The reaction O-H* + WF6 → O-WF5* + HF (first ligand exchange) on AlN(10-10) with adsorbed OH (one per top Al) and H (one per top N) (0.93 nm² surface cell) was studied in rev-vdW-DF2//r2SCAN+rVV10 (remark: not checked against measurements; other bonds change too), where its adsorption energy before reaction (negative if bound) equals -0.94 eV.
The etch step (*N)2(*NH)SiBr + H2O(g) → (*N)2(*NH)Si(OH) + HBr(g) (H2O replacing Br) on β-Si3N4(0001) (NH2: 6.0 nm⁻², NH: 6.0 nm⁻²) (1.50 nm² surface cell) was studied in HSE06-D3(BJ)//r2SCAN+rVV10 with a ωB97M-V cluster correction (remark: not checked against measurements), where its adsorption energy before reaction (negative if bound) equals -0.47 eV, its reaction energy (from the separated reactants to the separated products) equals 0.11 eV and its reaction energy (from the separated reactants to the adsorbed products, before desorption) equals -0.31 eV.